NaAlTe$_{2}$ [P$\bar{3}$m1, trigonal] was studied in DFT (PBEsol), where its formation energy equals -0.62 eV per atom.
MoWPt$_{4}$Co$_{2}$ [C2/m, monoclinic] ((2,2) superlattice) was studied in DFT (PBEsol), where its formation energy equals -0.21 eV per atom.
HfNiAuSi2 [I-4m2] was studied in WC (remark: doubtful: it includes the strain energy of another functional's geometry), where its formation energy equals -0.47 eV per atom.
Within DFT (PBEsol), Zr$_{2}$Ti$_{2}$Mn$_{3}$Rh [P4/mmm, tetragonal] ((4,4) superlattice) (remark: doubtful: it relaxed to a cell whose proportions differ from the given one's by over 8%) is found to have a formation energy of -0.34 eV per atom.
Within DFT (PBEsol), KScO$_{2}$ [P6$_{3}$/mmc, hexagonal] is found to have a formation energy of -2.86 eV per atom.
Co$_{2}$ZrSi$_{2}$ [I4/mmm, tetragonal] was studied in RPA@r2SCAN, where its formation energy equals -0.70 eV per atom.
W2Ag2CuAl3 [P4mm] was studied in OFR2 (remark: doubtful: it includes the strain energy of another functional's geometry), where its formation energy equals 0.26 eV per atom.
Within r2SCAN-L, ordered ReAl<sub>0.5</sub>Ga<sub>0.5</sub>Si [P2<sub>1</sub>/m] (2 + 2 superlattice) is found to have a formation energy of -0.35 eV per atom.
Within TPSS, lanthanum lutetium oxide [P2/c, monoclinic] ((2,2) superlattice) (remark: doubtful: it includes the strain energy of another functional's geometry) is found to have a formation energy of -3.51 eV per atom.
Within DFT-LDA, Ti$_{6}$GeSb [Amm2, orthorhombic] ((1,1) superlattice) (remark: doubtful: it includes the strain energy of another functional's geometry) is found to have a formation energy of -0.42 eV per atom.
TiNbW2C3 [P2/m] (2/2 SL) was studied in PET-MAD-S 1.6 (machine-learned potential), where its formation energy equals -0.51 eV per atom.
La2AlFeO6 [Fm-3m] (1 + 1 superlattice) was studied in DFT (PBEsol) (remark: doubtful: the run may have ended in a false, metastable or unconverged electronic or spin state), where its formation energy equals -2.89 eV per atom.
Ca$_{2}$Pt$_{2}$Al [Immm, orthorhombic] was studied in r2SCAN-L (remark: doubtful: it includes the strain energy of another functional's geometry), where its formation energy equals -1.03 eV per atom.
Mg2Zn2Cd2S4TeSe [Cm] (1 + 1 superlattice) was studied in LAK (remark: doubtful: it includes the strain energy of another functional's geometry), where its formation energy equals -1.09 eV per atom.
Within PBEsol+D3, Na$_{4}$SiGeO$_{6}$ [Cm, monoclinic] ((1,1) superlattice) (remark: doubtful: it includes the strain energy of another functional's geometry) is found to have a formation energy of -2.12 eV per atom.
BaSrO4 [C2/m] (1 + 1 superlattice) was studied in RPA@r2SCAN, where its formation energy equals -2.14 eV per atom.